Relaxed structures from a DFT study of these cases:
- In on Si's site with added H near the interface of Si3N4 on Si(001)
- In on Si's site near the interface of Si3N4 on Si(001)

They can include metastable forms and reference structures, such as a clean host or a free molecule. Learned potentials proposed many of the starting structures, and made any amorphous part.

A periodic cell (H19InN72Si162, charge -1, net moment 1 μB), relaxed in r2SCAN:
254
Lattice="11.5491 0 0 0 11.5491 0 0.5542 0.4135 28.1478" pbc="T T T"
N 6.863 3.53 0.022
Si 6.566 8.951 0.041
N 11.403 5.029 0.085
N 6.564 10.639 0.119
H 0.117 5.988 0.275
N 4.041 3.93 0.46
N 4.163 0.228 0.568
Si 9.717 0.462 0.792
Si 9.926 4.561 0.977
Si 9.721 8.469 0.969
Si 2.483 3.459 1.14
Si 5.643 3.798 1.208
Si 2.555 11.521 1.233
Si 2.818 7.728 1.312
Si 5.651 11.418 1.407
Si 5.212 7.836 1.536
Si 9.97 2.373 2.212
Si 2.13 5.666 2.327
Si 9.772 6.394 2.368
Si 5.886 5.809 2.494
Si 9.632 10.212 2.473
Si 5.995 1.92 2.571
Si 2.17 9.64 2.563
Si 2.272 1.807 2.699
Si 5.715 9.681 2.918
Si 8.037 2.17 3.716
Si 0.193 6.061 3.683
Si 0.107 9.894 3.748
Si 0.206 2.157 3.778
Si 7.871 6.054 3.755
Si 3.968 5.776 3.874
Si 7.822 9.858 3.937
Si 4.149 1.936 4.049
Si 3.842 9.74 4.211
Si 0.188 4.119 5.096
Si 7.93 4.088 5.104
Si 0.181 7.935 5.112
Si 0.173 0.232 5.177
Si 7.892 0.278 5.211
Si 7.847 7.893 5.215
Si 4.049 3.935 5.293
Si 3.952 7.705 5.303
Si 4.008 0.128 5.484
Si 9.832 4.073 6.497
Si 9.814 7.867 6.497
Si 9.814 0.189 6.571
Si 2.065 4.042 6.555
Si 6.022 4.042 6.552
Si 5.932 7.845 6.583
Si 2.025 7.854 6.596
Si 2.015 0.211 6.677
Si 6.015 0.194 6.674
Si 9.815 2.159 7.887
Si 2.058 5.945 7.949
Si 5.97 5.944 7.949
Si 9.819 5.98 7.893
Si 9.814 9.765 7.892
Si 2.04 2.162 7.975
Si 5.98 2.156 7.969
Si 2.07 9.774 7.958
Si 5.976 9.761 7.958
Si 4.01 2.168 9.285
Si 7.921 2.16 9.293
Si 11.68 2.16 9.327
Si 4.012 5.967 9.282
Si 7.908 5.978 9.276
Si 11.7 5.961 9.306
Si 7.913 9.737 9.288
Si 11.7 9.742 9.308
Si 4.022 9.785 9.291
Si 7.92 0.168 10.547
Si 4.018 0.195 10.58
Si 11.696 0.163 10.577
Si 4.002 4.08 10.678
Si 7.906 4.098 10.663
Si 11.698 4.09 10.694
Si 7.888 7.843 10.713
Si 11.729 7.838 10.729
Si 4.02 7.863 10.692
Si 2.069 0.199 11.901
Si 5.991 0.214 11.855
Si 2.072 4.108 12.046
Si 5.962 4.122 11.986
Si 9.8 11.678 11.951
Si 9.8 4.076 12.074
Si 9.802 7.789 12.1
Si 2.118 7.863 12.113
Si 5.939 7.873 12.078
Si 2.026 2.106 13.228
Si 6.015 2.127 13.168
Si 9.808 2.065 13.265
Si 9.799 9.765 13.345
Si 2.086 9.889 13.33
Si 5.973 9.907 13.274
Si 5.906 5.955 13.505
Si 9.809 5.915 13.589
Si 2.134 5.954 13.563
H 4.108 4.269 14.392
Si 7.871 2.017 14.504
Si 11.712 2.024 14.571
Si 4.051 10.078 14.6
In 4.041 2.295 14.739
Si 7.864 9.744 14.67
Si 11.713 9.782 14.707
Si 7.806 5.844 14.901
Si 4.04 5.803 15.042
Si 11.777 5.921 14.977
Si 4.123 8.226 15.946
Si 7.845 11.725 15.917
Si 11.655 11.73 16.011
Si 7.839 3.731 16.068
Si 11.747 3.779 16.099
Si 7.763 7.862 16.134
Si 11.851 7.976 16.24
Si 4.029 11.783 16.253
Si 3.985 3.887 16.894
H 9.611 9.778 17.146
Si 9.689 0.677 17.277
Si 9.795 3.159 17.271
Si 9.739 8.286 17.295
Si 2.377 8.683 17.395
Si 6.057 11.664 17.433
Si 1.983 11.764 17.432
Si 5.902 8.53 17.461
Si 6.17 3.191 17.686
Si 1.806 3.276 17.79
N 6.147 10.101 18.225
N 2.079 10.226 18.293
N 6.333 1.52 18.49
N 1.582 1.605 18.52
N 2.773 7.433 18.561
N 5.659 7.357 18.731
H 6.366 6.627 18.759
N 9.808 3.989 18.881
H 11.585 7.174 18.911
H 6.918 10.043 18.903
N 6.677 4.326 18.971
N 1.322 4.515 18.974
N 4.025 5.095 19.446
Si 4.185 6.833 19.405
Si 9.908 11.145 19.404
Si 1.357 7.329 19.548
N 11.111 9.879 19.467
Si 9.809 8.696 19.608
Si 8.242 4.056 19.691
Si 11.324 4.235 19.776
Si 1.222 10.134 19.814
Si 0.747 1.341 20.077
N 8.725 10.057 20.116
Si 6.44 1.67 20.235
Si 5.386 4.29 20.193
N 10.634 0.842 20.273
Si 2.47 4.891 20.272
H 10.015 1.628 20.441
N 7.84 2.61 20.644
N 1.62 8.722 20.574
N 5.121 2.694 20.707
N 0.482 2.903 20.674
N 1.75 6.329 20.83
N 1.566 11.517 20.841
H 4.003 10.24 20.877
N 9.298 7.75 20.996
H 6.136 8.668 21.03
N 8.401 5.041 21.107
N 4.163 7.168 21.189
N 10.957 5.061 21.287
N 6.002 0.55 21.521
Si 2.584 7.718 21.537
H 6.522 5.788 21.605
Si 8.349 9.204 21.599
N 5.788 5.094 21.674
Si 9.602 6.144 21.693
N 3.095 4.367 21.818
N 6.622 9.201 21.751
N 3.991 10.388 21.888
Si 8.303 3.585 22.015
Si 11.25 3.482 22.059
Si 4.891 1.785 22.157
Si 4.292 5.7 22.212
Si 2.653 11.463 22.235
Si 5.704 10.56 22.296
N 3.176 1.565 22.368
N 9.788 2.779 22.409
H 11.601 8.739 22.462
Si 2.51 3.098 22.837
H 11.031 11.567 22.799
N 11.316 7.969 23.056
N 2.423 8.07 23.126
N 0.827 3.034 23.226
N 8.97 9.534 23.233
N 9.297 6.412 23.429
N 7.99 3.802 23.729
N 5.446 2.027 23.817
Si 9.825 8.081 23.831
N 2.108 10.831 23.818
N 10.899 11.519 23.81
N 8.227 0.937 23.861
Si 9.106 2.409 23.921
N 4.225 5.942 23.919
Si 1.112 7.425 23.938
N 6.057 10.813 24.006
N 1.363 5.782 24.092
H 4.444 7.916 24.246
Si 9.236 11.074 24.175
Si 2.677 9.24 24.326
Si 6.592 0.873 24.441
N 3.089 3.522 24.376
H 0.599 5.265 24.517
Si 8.398 5.322 24.486
Si 2.831 5.196 24.743
N 4.31 8.813 24.703
Si 11.986 2.734 24.845
Si 0.806 11.532 24.774
N 7.048 6.297 24.891
Si 5.501 5.635 25.018
N 10.28 2.498 25.09
Si 4.474 2.791 25.067
N 1.413 8.424 25.336
Si 5.565 9.763 25.291
N 1.299 1.478 25.534
N 10.105 8.392 25.557
N 5.245 4.134 25.792
N 11.951 4.078 25.903
N 8.818 10.832 25.854
N 9.124 4.884 26.018
N 11.893 10.709 26.147
N 6.583 1.004 26.185
N 3.931 1.726 26.311
Si 10.313 3.719 26.259
N 6.989 8.836 26.281
Si 11.67 9.031 26.265
Si 6.773 7.072 26.446
Si 8.826 9.221 26.353
N 2.818 5.334 26.485
N 4.757 10.574 26.525
N 5.197 6.515 26.572
Si 2.313 1.712 26.937
Si 5.044 0.631 26.997
H 4.045 10.035 26.999
Si 8.01 11.936 27.026
Si 4.446 5.058 27.069
Si 1.421 4.572 27.157
H 10.275 3.261 27.644
Si 8.589 5.083 27.683
N 7.796 6.582 27.691
Si 12.004 11.075 27.824
N 9.041 1.332 27.891
N 2.062 3.178 27.933
H 2.993 8.327 28.029
N 11.61 9.245 28.031
N 2.045 11.88 27.991
H 7.757 2.976 28.114
H 8.388 7.313 28.077
N 8.848 9 28.063

A periodic cell (H19InN72Si162), relaxed in r2SCAN:
254
Lattice="11.5491 0 0 0 11.5491 0 0.5542 0.4135 28.1478" pbc="T T T"
N 6.865 3.526 0.026
Si 6.566 8.95 0.042
N 11.403 5.026 0.095
N 6.564 10.638 0.124
H 0.107 5.991 0.273
N 4.041 3.926 0.466
N 4.163 0.225 0.574
Si 9.718 0.46 0.797
Si 9.924 4.556 0.978
Si 9.721 8.469 0.971
Si 2.483 3.455 1.144
Si 5.644 3.791 1.21
Si 2.555 11.517 1.235
Si 2.817 7.72 1.314
Si 5.651 11.412 1.412
Si 5.212 7.83 1.537
Si 9.969 2.368 2.216
Si 2.128 5.656 2.328
Si 9.77 6.389 2.369
Si 5.884 5.802 2.494
Si 9.632 10.207 2.479
Si 5.996 1.913 2.575
Si 2.168 9.632 2.563
Si 2.27 1.8 2.703
Si 5.717 9.672 2.923
Si 8.039 2.157 3.721
Si 0.19 6.048 3.682
Si 0.204 2.143 3.783
Si 7.87 6.041 3.753
Si 0.105 9.882 3.751
Si 3.966 5.763 3.872
Si 7.825 9.843 3.944
Si 4.148 1.924 4.051
Si 3.84 9.727 4.211
Si 0.186 4.106 5.097
Si 7.929 4.076 5.105
Si 0.178 7.919 5.11
Si 0.168 0.216 5.183
Si 7.894 0.263 5.218
Si 7.847 7.872 5.217
Si 4.047 3.923 5.292
Si 3.949 7.689 5.301
Si 4.006 0.113 5.486
Si 6.021 4.028 6.549
Si 9.83 4.056 6.499
Si 9.816 7.839 6.499
Si 9.812 0.168 6.587
Si 2.063 4.026 6.553
Si 2.021 7.834 6.592
Si 5.928 7.827 6.579
Si 2.013 0.192 6.679
Si 6.013 0.176 6.676
Si 9.813 2.148 7.895
Si 2.058 5.927 7.948
Si 5.972 5.929 7.946
Si 9.832 5.954 7.905
Si 9.797 9.728 7.896
Si 2.037 2.146 7.972
Si 5.98 2.141 7.965
Si 2.062 9.749 7.955
Si 5.969 9.739 7.955
Si 4.009 2.148 9.275
Si 7.915 2.148 9.297
Si 11.683 2.142 9.332
Si 11.717 5.924 9.327
Si 4.011 5.954 9.275
Si 7.911 5.97 9.27
Si 7.896 9.708 9.298
Si 11.688 9.691 9.299
Si 4.014 9.752 9.284
Si 7.903 11.699 10.54
Si 11.649 11.669 10.538
Si 4.007 0.169 10.557
Si 4.027 4.063 10.662
Si 7.921 4.099 10.656
Si 11.732 4.055 10.737
Si 4.017 7.837 10.698
Si 7.873 7.813 10.733
Si 11.73 7.801 10.748
Si 2.028 11.652 11.829
Si 5.97 11.714 11.841
Si 9.779 11.656 11.948
Si 5.974 4.129 11.977
Si 2.147 4.099 12.091
Si 9.805 4.073 12.08
Si 2.128 7.817 12.133
Si 5.916 7.821 12.106
Si 9.795 7.777 12.106
Si 1.848 2.026 13.118
Si 6.022 2.116 13.096
Si 9.761 2.054 13.247
Si 2.073 9.852 13.334
Si 5.974 9.871 13.274
Si 9.791 9.753 13.352
Si 2.162 5.926 13.642
Si 5.878 5.903 13.575
Si 9.803 5.912 13.592
H 2.84 1.533 14.15
Si 7.84 2.011 14.505
Si 11.63 2.017 14.591
Si 4.051 10.073 14.578
Si 7.859 9.738 14.679
Si 11.704 9.778 14.714
In 4.358 2.376 14.925
Si 7.812 5.84 14.923
Si 11.76 5.925 14.992
Si 4.038 5.975 15.187
Si 7.836 11.722 15.923
Si 4.135 8.284 15.985
Si 11.653 11.723 16.026
Si 7.85 3.731 16.072
Si 11.726 3.791 16.097
Si 7.772 7.863 16.15
Si 4.054 11.759 16.231
Si 11.846 7.981 16.253
Si 3.979 4.02 16.785
H 9.612 9.787 17.134
Si 9.681 0.675 17.28
Si 9.793 3.152 17.284
Si 9.742 8.299 17.313
Si 2.364 8.7 17.413
Si 6.053 11.673 17.446
Si 2.01 11.794 17.42
Si 5.93 8.544 17.494
Si 6.165 3.247 17.681
Si 1.812 3.337 17.759
N 6.166 10.117 18.249
N 2.084 10.253 18.285
N 6.289 1.562 18.475
N 1.638 1.657 18.493
N 2.773 7.451 18.566
N 5.661 7.365 18.743
H 6.361 6.626 18.771
N 9.81 4.001 18.876
H 11.587 7.194 18.918
H 6.931 10.064 18.934
N 6.67 4.356 18.975
N 1.328 4.55 18.961
Si 4.184 6.851 19.425
Si 9.921 11.158 19.407
N 4.025 5.118 19.468
N 11.121 9.892 19.461
Si 1.357 7.346 19.559
Si 9.817 8.714 19.623
Si 8.241 4.073 19.689
Si 11.331 4.257 19.772
Si 1.231 10.157 19.814
Si 0.785 1.376 20.056
N 8.741 10.079 20.132
N 10.669 0.88 20.217
Si 6.429 1.695 20.231
Si 5.386 4.319 20.214
Si 2.47 4.909 20.285
H 10.048 1.664 20.386
N 7.841 2.621 20.627
N 1.629 8.745 20.574
N 5.122 2.721 20.718
N 0.508 2.932 20.665
N 1.75 6.348 20.838
N 1.584 11.545 20.825
H 4.008 10.264 20.875
N 9.298 7.762 20.997
H 6.136 8.675 21.039
N 8.405 5.05 21.105
N 4.164 7.192 21.2
N 10.959 5.073 21.283
N 5.998 0.567 21.513
Si 2.586 7.741 21.546
H 6.525 5.816 21.628
Si 8.351 9.217 21.611
N 5.791 5.121 21.691
Si 9.604 6.154 21.696
N 6.625 9.219 21.749
N 3.096 4.386 21.828
N 3.993 10.402 21.888
Si 8.312 3.588 22.008
Si 11.257 3.49 22.055
Si 4.894 1.801 22.165
Si 4.29 5.72 22.227
Si 2.658 11.48 22.238
Si 5.706 10.576 22.297
N 3.179 1.582 22.369
N 9.796 2.776 22.393
H 11.601 8.763 22.49
Si 2.514 3.112 22.845
H 11.033 11.571 22.803
N 11.315 7.974 23.058
N 2.42 8.083 23.133
N 0.83 3.043 23.224
N 8.971 9.539 23.24
N 9.297 6.418 23.43
N 8 3.805 23.719
N 5.449 2.036 23.823
Si 9.826 8.085 23.839
N 2.107 10.841 23.815
N 10.899 11.523 23.813
N 8.23 0.943 23.861
Si 9.114 2.411 23.913
N 4.221 5.954 23.931
Si 1.111 7.433 23.945
N 6.058 10.824 24.007
N 1.362 5.79 24.1
Si 9.236 11.08 24.182
H 4.441 7.922 24.252
Si 2.677 9.252 24.331
Si 6.595 0.883 24.447
N 3.089 3.531 24.385
H 0.598 5.275 24.528
Si 8.397 5.325 24.486
N 4.311 8.824 24.702
Si 11.991 2.742 24.846
Si 2.829 5.205 24.755
Si 0.805 11.54 24.778
N 7.048 6.299 24.893
Si 5.5 5.641 25.026
N 10.285 2.506 25.083
Si 4.474 2.797 25.075
N 1.414 8.435 25.34
Si 5.568 9.77 25.292
N 1.301 1.484 25.536
N 10.106 8.395 25.562
N 5.246 4.139 25.798
N 11.953 4.084 25.906
N 8.818 10.836 25.859
N 9.122 4.884 26.017
N 6.585 1.009 26.191
N 11.891 10.715 26.151
N 3.933 1.73 26.317
Si 10.314 3.721 26.257
N 6.992 8.839 26.285
Si 11.67 9.037 26.27
Si 8.827 9.224 26.358
N 2.818 5.339 26.496
Si 6.776 7.075 26.451
N 4.759 10.579 26.527
N 5.2 6.519 26.58
Si 2.313 1.715 26.941
Si 5.045 0.635 27.002
H 4.046 10.038 26.999
Si 8.01 11.938 27.032
Si 4.447 5.062 27.077
Si 1.421 4.574 27.164
H 10.271 3.257 27.64
Si 8.588 5.081 27.684
N 7.798 6.582 27.695
Si 12.004 11.077 27.828
N 9.041 1.331 27.9
N 2.06 3.177 27.939
H 2.991 8.318 28.031
N 11.611 9.248 28.035
N 2.045 11.88 27.994
H 7.761 2.973 28.116
H 8.394 7.31 28.079
N 8.848 9.001 28.067

A periodic cell (H19InN72Si162, charge +2), relaxed in r2SCAN:
254
Lattice="11.5491 0 0 0 11.5491 0 0.5542 0.4135 28.1478" pbc="T T T"
N 6.87 3.535 0.03
Si 6.566 8.958 0.035
N 11.419 5.02 0.111
N 6.575 10.648 0.134
H 0.092 6 0.247
N 4.043 3.923 0.467
N 4.164 0.226 0.579
Si 9.726 0.451 0.793
Si 9.931 4.552 0.973
Si 9.722 8.469 0.959
Si 2.487 3.449 1.139
Si 5.646 3.797 1.209
Si 2.556 11.524 1.235
Si 2.813 7.728 1.319
Si 5.653 11.419 1.411
Si 5.21 7.839 1.535
Si 9.967 2.365 2.228
Si 2.129 5.664 2.338
Si 9.769 6.393 2.378
Si 5.882 5.811 2.497
Si 9.631 10.196 2.492
Si 5.998 1.92 2.58
Si 2.161 9.633 2.577
Si 2.271 1.808 2.714
Si 5.712 9.674 2.929
Si 8.038 2.163 3.727
Si 0.188 6.048 3.684
Si 0.206 2.148 3.788
Si 7.87 6.048 3.755
Si 0.096 9.89 3.758
Si 3.968 5.768 3.879
Si 7.814 9.86 3.947
Si 4.152 1.933 4.054
Si 3.834 9.744 4.216
Si 0.183 4.114 5.11
Si 7.926 4.084 5.112
Si 0.172 7.926 5.124
Si 0.164 0.227 5.194
Si 7.893 0.276 5.228
Si 7.845 7.885 5.222
Si 4.047 3.929 5.302
Si 3.957 7.694 5.306
Si 4.005 0.122 5.496
Si 9.827 4.065 6.505
Si 9.806 7.859 6.505
Si 9.807 0.183 6.594
Si 2.064 4.037 6.559
Si 6.023 4.036 6.555
Si 5.931 7.842 6.586
Si 2.021 7.856 6.593
Si 2.01 0.208 6.684
Si 6.013 0.188 6.681
Si 9.811 2.159 7.906
Si 2.058 5.943 7.946
Si 9.812 5.969 7.904
Si 9.808 9.752 7.908
Si 5.976 2.149 7.971
Si 2.036 2.159 7.977
Si 5.966 5.934 7.951
Si 2.071 9.77 7.961
Si 5.973 9.754 7.962
Si 4.007 2.163 9.28
Si 7.909 2.16 9.303
Si 11.682 2.163 9.336
Si 4.008 5.973 9.275
Si 7.9 5.977 9.283
Si 11.699 5.964 9.304
Si 7.903 9.711 9.299
Si 11.699 9.719 9.311
Si 4.02 9.768 9.29
Si 7.931 11.703 10.533
Si 4.018 0.185 10.561
Si 11.689 11.701 10.556
Si 3.994 4.08 10.659
Si 7.896 4.096 10.677
Si 11.703 4.098 10.7
Si 7.872 7.824 10.738
Si 11.735 7.826 10.744
Si 4.016 7.852 10.698
Si 5.995 0.178 11.829
Si 2.062 11.716 11.87
Si 9.803 11.666 11.949
Si 5.93 4.15 11.992
Si 2.089 4.138 12.052
Si 9.799 4.082 12.079
Si 2.13 7.84 12.133
Si 5.912 7.836 12.108
Si 9.801 7.785 12.104
Si 1.974 2.103 13.145
Si 6.099 2.125 13.083
Si 9.822 2.06 13.246
Si 9.802 9.761 13.345
Si 2.077 9.878 13.328
Si 5.981 9.885 13.274
Si 2.154 5.946 13.631
Si 5.872 5.925 13.587
Si 9.806 5.92 13.588
In 4.061 1.929 14.532
Si 7.883 2.015 14.517
Si 11.726 2.024 14.583
Si 4.051 10.075 14.586
Si 7.866 9.737 14.672
Si 11.713 9.781 14.713
Si 7.815 5.846 14.919
Si 11.764 5.929 14.992
Si 4.03 6.041 15.201
H 3.857 3.517 15.498
Si 7.862 11.715 15.912
Si 4.138 8.305 16.002
Si 11.651 11.731 16.01
Si 7.861 3.738 16.066
Si 11.723 3.791 16.089
Si 7.784 7.864 16.143
Si 11.84 7.985 16.247
Si 4.047 11.741 16.291
Si 3.982 4.096 16.939
H 9.607 9.793 17.134
Si 9.693 0.677 17.289
Si 9.796 3.154 17.286
Si 9.744 8.307 17.318
Si 2.351 8.697 17.416
Si 1.981 11.784 17.443
Si 5.944 8.54 17.495
Si 6.085 11.671 17.452
Si 6.191 3.212 17.67
Si 1.779 3.319 17.772
N 6.188 10.114 18.241
N 2.063 10.244 18.289
N 6.319 1.548 18.473
N 1.607 1.644 18.501
N 2.766 7.439 18.553
N 5.656 7.354 18.728
H 6.38 6.643 18.805
N 9.806 3.997 18.875
H 11.584 7.186 18.905
N 6.67 4.336 18.956
N 1.312 4.539 18.957
H 6.928 10.061 18.956
N 4.016 5.086 19.401
Si 4.178 6.837 19.408
Si 9.913 11.157 19.423
N 11.112 9.891 19.471
Si 1.35 7.335 19.554
Si 9.806 8.714 19.629
Si 8.238 4.069 19.69
Si 11.319 4.253 19.779
Si 1.22 10.148 19.83
Si 0.768 1.368 20.08
N 8.727 10.079 20.131
N 10.654 0.878 20.239
Si 6.438 1.683 20.239
Si 5.38 4.294 20.192
Si 2.461 4.893 20.274
H 10.033 1.658 20.427
N 7.839 2.621 20.632
N 1.628 8.729 20.568
N 5.114 2.699 20.697
N 0.505 2.931 20.673
N 1.748 6.332 20.827
N 1.576 11.536 20.833
H 4.01 10.263 20.875
N 9.29 7.762 20.996
N 8.399 5.051 21.1
H 6.124 8.652 21.061
N 4.158 7.163 21.178
N 10.954 5.074 21.284
N 6.001 0.558 21.514
Si 2.584 7.725 21.541
H 6.524 5.795 21.592
Si 8.344 9.214 21.617
N 5.784 5.108 21.657
Si 9.599 6.156 21.696
N 3.105 4.373 21.809
N 6.62 9.209 21.756
N 3.992 10.396 21.888
Si 8.308 3.593 22.012
Si 11.254 3.495 22.063
Si 4.891 1.792 22.16
Si 4.293 5.705 22.22
Si 2.658 11.473 22.244
Si 5.703 10.569 22.302
N 3.176 1.575 22.365
N 9.792 2.782 22.398
H 11.604 8.769 22.497
Si 2.513 3.107 22.84
H 11.036 11.569 22.806
N 11.316 7.972 23.054
N 2.426 8.073 23.127
N 0.83 3.044 23.228
N 8.972 9.54 23.24
N 9.296 6.42 23.428
N 7.995 3.811 23.722
N 5.449 2.034 23.816
Si 9.828 8.085 23.837
N 2.108 10.835 23.818
N 10.902 11.524 23.816
N 8.23 0.943 23.861
Si 9.11 2.414 23.916
N 4.229 5.946 23.921
Si 1.112 7.426 23.939
N 6.057 10.823 24.01
N 1.366 5.783 24.092
Si 9.238 11.082 24.18
H 4.448 7.921 24.253
Si 2.679 9.243 24.328
Si 6.596 0.881 24.444
N 3.093 3.529 24.376
H 0.601 5.268 24.517
Si 8.396 5.331 24.486
Si 2.833 5.201 24.749
N 4.311 8.821 24.706
Si 11.988 2.74 24.849
Si 0.808 11.536 24.778
N 7.049 6.306 24.895
Si 5.504 5.64 25.025
N 10.28 2.508 25.088
Si 4.477 2.796 25.068
N 1.415 8.426 25.335
Si 5.566 9.77 25.294
N 1.3 1.482 25.538
N 10.107 8.394 25.562
N 5.25 4.137 25.796
N 11.951 4.082 25.912
N 8.823 10.84 25.861
N 9.123 4.895 26.019
N 6.588 1.01 26.192
N 11.898 10.709 26.152
N 3.935 1.73 26.316
Si 10.31 3.729 26.256
N 6.993 8.844 26.291
Si 11.673 9.031 26.264
Si 8.83 9.227 26.354
N 2.821 5.334 26.491
Si 6.774 7.078 26.452
N 4.766 10.576 26.539
N 5.199 6.517 26.581
Si 2.316 1.714 26.936
Si 5.047 0.635 26.999
H 4.037 10.042 26.994
Si 8.015 11.942 27.027
Si 4.449 5.058 27.071
Si 1.426 4.572 27.162
H 10.25 3.277 27.649
Si 8.588 5.093 27.681
N 7.793 6.589 27.704
Si 12.012 11.067 27.826
N 9.048 1.33 27.907
N 2.064 3.175 27.941
H 2.979 8.322 28.038
N 11.616 9.241 28.036
N 2.044 11.884 28.001
H 7.755 2.979 28.105
H 8.392 7.319 28.08
N 8.85 9.007 28.068
